Computed values

CdInBr3 (Pnma) by r2SCAN+rVV10 (remark: without LO-TO splitting) -> highest zone-center phonon 171 cm⁻¹
cubic copper cobalt aluminum selenide CuCo₄AlSe₈ (F4̄3m) by r²SCAN -> largest longitudinal e 0.10 C/m², largest longitudinal d 0.8 pC/N, largest shear d 1.4 pC/N, size of hydrostatic d 0.0 pC/N, largest longitudinal g 5.6 mV m/N, largest thickness coupling k2 0.0 %
monoclinic manganese tin selenide MnSnSe₄ (P2/m), evaluated at temperature T = 300 K by r2SCAN+rVV10 -> frequency below which heat is carried (50%) 48 cm-1, frequency below which heat is carried (90%) 97 cm-1
monoclinic SrSeS₂ (C2/c) by r2SCAN+rVV10 (remark: has imaginary modes; without LO-TO splitting) -> highest zone-center phonon 383 cm⁻¹
GeO (Pbcm), electrons by HSE06 + SOC -> Seebeck coefficient at 300 K (doping 1e+18 per cm³) -524 μV/K, Seebeck coefficient at 300 K (doping 1e+19 per cm³) -328 μV/K, Seebeck coefficient at 300 K (doping 1e+20 per cm³) -147 μV/K, Seebeck coefficient at 300 K (doping 1e+21 per cm³) -46 μV/K
BaHCl (P4/nmm) by r²SCAN -> mean phonon frequency (Ba) 90 cm-1, mean phonon frequency (H) 794 cm-1, mean phonon frequency (Cl) 133 cm-1
tetragonal rhodium niobium oxide RhNbO₄ (I4₁md), evaluated at temperature T = 600 K by r²SCAN -> cubic forces at classical thermal displacements percent of harmonic 20, four phonon percent of heat carrying phonons scattering 12, tunnelling percent of conductivity 15
SnBr2 (P63/m) by r2SCAN+rVV10 (remark: without LO-TO splitting) -> highest zone-center phonon 182 cm⁻¹